crystal & symmetry & case & theory & remark & result \\
\hline
titanium gallium silicide Ti$_5$GaSi$_2$ & I4/mcm, tetragonal & neutral V$_{\mathrm{Si}}$, relative to the pure elements, supercell of 32 atoms & r2SCAN+D3(BJ)-ATM & - & formation energy 3.42 eV \\
GeSSe & Pmm2, orthorhombic & - & rVV10 & doubtful: it relaxed to a cell whose proportions differ from the given one's by over 8% & lowest optical phonon at the zone centre (negative if imaginary) 66.59 cm⁻¹ \\
GaAlBN3 & P21 & neutral Ga vacancy, 36-atom cell & r2SCAN meta-GGA & - & net spin moment of the cell 3 μB; largest spin moment on one atom 0.515 μB \\
titanium manganese selenide Ti$_4$MnSe$_8$ & F$\bar{4}$3m, cubic & - & PET-OMat-S (machine-learned potential) & - & volume 22.8 Å³/atom \\
InSb-IV & Cmcm, orthorhombic & Sc$_{\mathrm{In}}$ (site 1 of 2), substituted fraction x = 1/12 & DFT-LDA & - & density of states within about 0.4 eV of the Fermi level 0.405 states/eV per atom \\
Cs$_2$TiF$_4$Cl$_2$(0 1 0) & C2/m, monoclinic & slab thickness = 6.9 Å & DFT (PBEsol) & - & surface energy 0.12 J/m2 \\
calcium iron nickel silicide CaFeNiSi$_2$ & I$\bar{4}$m2, tetragonal & neutral V$_{\mathrm{Si}}$, 45-atom simulation cell & r2SCAN+rVV10 & - & density of states within about 0.4 eV of the Fermi level 0.608 states/eV per atom; spin polarisation near the Fermi level -11.84 %; net spin moment of the cell 18.64 μB; largest spin moment on one atom 2.877 μB \\
hafnium tungsten silicide HfWSi & Pnma, orthorhombic & neutral V$_{\mathrm{W}}$, 24-atom simulation cell & r2SCAN meta-GGA & - & density of states within about 0.4 eV of the Fermi level 0.348 states/eV per atom \\
Nb-Rh-Zn compound NbRh$_2$Zn & I4/mmm, tetragonal & (1 0 0) facet, slab thickness = 8.1 Å & MVS & - & computed band gap 0.00 eV \\
Sc-Pt-Ga-Al compound Sc$_3$PtGa$_2$Al$_3$ & P$\bar{6}$2m, hexagonal & neutral Sc$_{\mathrm{Ga}}$, 27-atom simulation cell & rMS-RPBEl & doubtful: the average over energy may be far from the value at the Fermi level itself, and can even change the other way & density of states within about 0.4 eV of the Fermi level 0.461 states/eV per atom \\
Sr-Pd compound Sr$_2$Pd$_3$ & Cmce, orthorhombic & (1 1 0) facet, slab thickness = 7.2 Å & r2SCAN+D3(BJ)-ATM & - & work function 3.16 eV \\
Pt-Cu-Al compound Pt$_2$CuAl & P4/mmm, tetragonal & neutral Al$_{\mathrm{Pt}}$, relative to the pure elements, supercell of 32 atoms & BEEF-vdW & doubtful: it includes the strain energy of another functional's geometry & formation energy 0.72 eV \\